DFT results

When PbCaF4 (lead calcium fluoride) (space group I41/amd) is calculated with r2SCAN+rVV10+SOC, the hole mass (harmonic mean over directions) is 2.907 m_e.